Simulation summary

Within rVV10, monoclinic C5H8Te3 (C2/c) is found to have a mean electron mass of 0.75 m_e.
triclinic Si6CSn4Ge (P1) (-1.5% biaxial strain in the (010) plane, other dimensions held) was studied in HSE06, where its calculated smallest direct gap equals 0.350 eV.
Sr4PbS5 (I4/mmm) was studied in SevenNet-l3i5 (machine-learned potential), where its lowest optical phonon at the zone centre (negative if imaginary) equals 27.78 cm⁻¹.
tetragonal CrRu6Sn (P4/mmm) was studied in PBEsol, where its volume equals 13.9 Å³/atom.
trigonal KGaBiH (P3m1) was studied in r2SCAN, where its bulk modulus equals 25 GPa.
tetragonal yttrium disilicide was studied in optB88-vdW, where its energy of formation equals -0.48 eV/atom.
CdI2-type nickel ditelluride was studied in HSE06, where its density of states within about 0.2 eV of the Fermi level equals 0.440 states/eV per atom and its mean Fermi velocity equals 6.039 10⁵ m/s.
Within RPA@r2SCAN, hexagonal Ti2VRuN4 (P-6m2) is found to have an energy of formation of -0.80 eV/atom.
Within GW (G0W0@r2SCAN), monoclinic In3B2As4Sb (Cm) is found to have a calculated smallest direct gap of 0.511 eV.
Within PBEsol, tetragonal Nb4VRh5 (P4/mmm) (-1.5% biaxial strain in the (001) plane) is found to have a density of states within about 0.2 eV of the Fermi level of 0.896 states/eV per atom and a mean in-plane stress, positive in tension of -6.005 GPa.
Within r2SCAN+rVV10, orthorhombic PbSnS2 (Amm2) is found to have an energy of formation of -0.64 eV/atom.
Within r2SCAN, Ti4FeRh (P4/mmm) (-0.5% uniaxial strain along [110]) is found to have a lattice constant a of 3.012 Å, a lattice constant c of 9.684 Å, a density of 6.619 g/cm³, a mean distance to the nearest neighbour of 2.611 Å, a shortest distance from Rh to its first shell of neighbours of 2.655 Å and a longest distance from Rh to its first shell of neighbours of 2.667 Å.
CrWN2 (Pmm2) was studied in PBEsol, where its volume equals 9.0 Å³/atom.
rhombohedral Y4Zn3In (R-3m) was studied in SevenNet-l3i5 (machine-learned potential), where its volume equals 24.0 Å³/atom.
Within B3PW91, tetragonal CaInAlSe4 (I-4) (+2% biaxial strain in the (100) plane) is found to have a calculated band gap of 3.50 eV.
hexagonal ZrN (zirconium mononitride) (P-62m) was studied in r2SCAN, where its energy of formation equals -1.68 eV/atom. In experiments on ZrN (Fm-3m), the formation enthalpy is -365.5 kJ/mol (298 K).
Within mBJ, SrSnO3 (Imma) (-1% biaxial strain in the (100) plane) is found to have a hole mass (harmonic mean over directions) of 1.886 m_e.
tetragonal TlPb2F5 (I4/mmm) (on the lattice of CsPb2F5) was studied in rev-vdW-DF2, where its elastic constant C33 equals 20.62 GPa, its elastic constant C44 equals 2.78 GPa and its Poisson's ratio (Hill average) equals 0.311.
tetragonal CdHgZn2S4 (I-42m) was studied in PBEsol, where its volume equals 22.0 Å³/atom.
cubic Ba4As2S (Fd-3m) was studied in r2SCAN-L, where its calculated band gap equals 0.98 eV.
monoclinic BaSrPb2Te4 (P2/m) was studied in SOGGA, where its mean electron mass equals 0.19 m_e.
Within MACE-MPA-0 (machine-learned potential), monoclinic CuBi3O6 (P2/m) is found to have an energy of formation of -1.20 eV/atom.
monoclinic ScTaS4 (P2/m) (+2.4% biaxial strain in the (100) plane) was studied in HSE06+D3, where its volume equals 22.4 Å³/atom.
Within AM05, monoclinic Hf2Zr2RuRh3 (Pm) (Amm2 order with 20% unlike pairs) is found to have a density of states within about 0.4 eV of the Fermi level of 0.492 states/eV per atom.
Within r2SCAN, tetragonal Mn3Ir (I4/mmm) (remark: doubtful) is found to have a net moment of 0.90 μB/atom.
Within HSE06, tetragonal TaFe2Al (P4/mmm) is found to have a volume of 12.7 Å³/atom.
Within HSE06, rhombohedral Li5HF4 (R-3m) is found to have a calculated band gap of 6.51 eV.
Within SCAN+rVV10, tetragonal Ti4CoCu (P4/mmm) (+0.5% biaxial strain in the (110) plane) is found to have a density of states within about 0.2 eV of the Fermi level of 0.591 states/eV per atom, a spin polarisation near the Fermi level of -0.13 % and a largest spin moment on one atom of 1.146 μB.
Within RPA@PBEsol, tetragonal TiNbV2N4 (P4/mmm) (remark: doubtful: it includes the strain energy of another functional's geometry) is found to have an energy of formation of -1.18 eV/atom.
Within LDA, AsGaO3 (P4mm) is found to have a hole mass (harmonic mean over directions) of 0.983 m_e.
Within r2SCAN+rVV10, hexagonal Ta4Ni3 (P6/mmm) is found to have an energy of formation of -0.21 eV/atom.
Within r2SCAN, YLuBi (P4/nmm) is found to have a density of 9.148 g/cm³, a mean distance to the nearest neighbour of 3.181 Å, a lattice constant a of 4.490 Å, a lattice constant c of 8.516 Å and a mean distance from the Bi site to its 9 nearest neighbours of 3.243 Å.